crystal	space group	case	theory	remark	result
zinc-blende GaP	-	complex of a H interstitial defect and a Mg-on-Ga substitution, charge -1, spin 1/2, about Cs symmetry, nucleus: P with 4 Ga at 2.35 to 2.37 Å, 2.37 Å from the atom with the most spin	DD-PBE0 on HSE06 geometries	this charge is never the stable one	Voronoi atomic spin population ρ 0.065 electrons
β-Si₃N₄	P6₃/m, no. 176	complex of a P-on-Si substitution and a Mg-on-Si substitution, charge +1, spin 1, about C1 symmetry, nucleus: Si with 4 N at 1.71 to 1.74 Å, 1.74 Å from the atom with the most spin	DD-PBE0 on HSE06 geometries	-	Voronoi atomic spin population ρ 0.005 electrons
B4 ZnO	-	complex of a N-on-O substitution and an Ag-on-Zn substitution, charge -1, spin 1/2, about C3v symmetry, nucleus: Ag with 1 N at 2.14 Å and 3 O at 2.25 to 2.26 Å, part of the defect, 2.14 Å from the atom with the most spin	r²SCAN on HSE06 geometries	-	Voronoi atomic spin population ρ 0.240 electrons
4H-SiC	P63mc	As on Si's site next to Cl on C's site, 4H polytype, charge -1, spin 1/2, on the hexagonal site of C and the hexagonal site of Si, about C1 symmetry, nucleus: Si with 4 C at 1.88 to 1.89 Å, 2.67 Å from the atom with the most spin	r²SCAN on HSE06 geometries	-	Voronoi atomic spin population ρ 0.056 electrons
wurtzite GaN	P6₃mc, no. 186	complex of a F interstitial defect and a Mn-on-Ga substitution, charge +1, spin 1, about Cs symmetry, nucleus: F with 1 Mn at 1.85 Å and 2 Ga at 2.03 Å, part of the defect, 1.85 Å from the atom with the most spin	PBEsol on HSE06 geometries	may be spin-contaminated	Voronoi atomic spin population ρ 0.007 electrons
HfO₂	Pca2₁, no. 29	complex of an Y-on-Hf substitution and a Ta-on-Hf substitution, charge -1, spin 1/2, about C1 symmetry, nucleus: Hf with 7 O at 2.04 to 2.24 Å, 3.47 Å from the atom with the most spin	DD-PBE0 on HSE06 geometries	the electron may be partly the host's own	Voronoi atomic spin population ρ 0.005 electrons
sapphire (Al₂O₃)	-	complex of a Cu interstitial defect and a La-on-Al substitution, charge 0, spin 1/2, about C1 symmetry, nucleus: La with 9 O at 2.15 to 2.95 Å, part of the defect, 2.78 Å from the atom with the most spin	r²SCAN on HSE06 geometries	this charge is never the stable one	Voronoi atomic spin population ρ 0.098 electrons
diamond cubic Si	Fd-3m	Bi on Si's site next to C on Si's site, charge 0, spin 1/2, about C3v symmetry, nucleus: Bi with 1 C at 2.60 Å and 3 Si at 2.65 Å, part of the defect, 2.6 Å from the atom with the most spin	PBEsol on HSE06 geometries	-	Voronoi atomic spin population ρ 0.078 electrons
zinc-blende GaAs	-	complex of a Ga vacancy and antisite As on the Ga sublattice, charge -2, spin 1/2, about Cs symmetry, nucleus: Ga with 4 As at 2.44 to 2.49 Å, 10.07 Å from the atom with the most spin	PBEsol on HSE06 geometries	-	Voronoi atomic spin population ρ 0.009 electrons
monoclinic ZrO2	P21/c	C on O's site next to Ti on Zr's site, charge +1, spin 1/2, on the O site with 3 Zr at a mean 2.09 Å, about C1 symmetry, nucleus: Ti with 1 C at 1.97 Å and 6 O at 1.98 to 2.28 Å, part of the defect, 1.97 Å from the atom with the most spin	DD-PBE0 on HSE06 geometries	this charge is never the stable one	Voronoi atomic spin population ρ 0.092 electrons
quartz (SiO₂)	P3₂21, no. 154	complex of a Ga-on-Si substitution and a Ga-on-Si substitution, charge -1, spin 1/2, about C1 symmetry, nucleus: Si with 4 O at 1.59 to 1.62 Å, 3.4 Å from the atom with the most spin	PBEsol on HSE06 geometries	-	Voronoi atomic spin population ρ 0.000 electrons
Si₂N₂O	Cmc2₁, no. 36	Co-on-Si substitution, charge 0, spin 5/2, about C1 symmetry, nucleus: N with 2 Si at 1.71 to 1.72 Å and 1 Co at 1.84 Å, 1.84 Å from the atom with the most spin	r²SCAN on HSE06 geometries	-	Voronoi atomic spin population ρ 0.427 electrons
ZrHfO₄	Pc, no. 7	complex of a W-on-Hf substitution and a F-on-O substitution, polar orthorhombic phase, Hf and Zr in alternate (001) planes, charge 0, spin 3/2, on the O site with 2 Hf and 1 Zr at a mean 2.11 Å, about C1 symmetry, nucleus: Hf with 7 O at 2.04 to 2.23 Å, 3.33 Å from the atom with the most spin	PBEsol on HSE06 geometries	-	Voronoi atomic spin population ρ 0.014 electrons
zinc-blende SiGe	F-43m, no. 216	Cd-on-Si substitution, an ordered alloy, charge -1, spin 1/2, about Cs symmetry, nucleus: Si with 4 Ge at 2.40 Å, 5.95 Å from the atom with the most spin, mean of 2 alike	HSE06	sensitive to the k-mesh	Voronoi atomic spin population ρ 0.016 electrons; N_s↑ − N_s↓ in the atom's PAW sphere 0.001 electrons; atomic p spin population ρ_p (PAW sphere) 0.006 electrons; integrated d spin density inside the atomic PAW sphere 0.001 electrons
hexagonal La2O3	P-3m1	Si on La's site next to interstitial H, charge +1, spin 1/2, about C1 symmetry, nucleus: Si with 4 O at 1.64 to 1.67 Å, part of the defect, 4.07 Å from the atom with the most spin	HSE06	this charge is never the stable one; probably depends on the cell's size	Voronoi atomic spin population ρ 0.003 electrons; N_s↑ − N_s↓ in the atom's PAW sphere 0.001 electrons; atomic p spin population ρ_p (PAW sphere) 0.001 electrons; integrated d spin density inside the atomic PAW sphere 0.001 electrons
cubic Y2O3	Ia-3	Hf on Y's site, charge 0, spin 1/2, on the Y site with 6 O at a mean 2.28 Å, about C1 symmetry, nucleus: Y with 6 O at 2.24 to 2.38 Å, 3.81 Å from the atom with the most spin	DD-PBE0 on HSE06 geometries	-	Voronoi atomic spin population ρ 0.131 electrons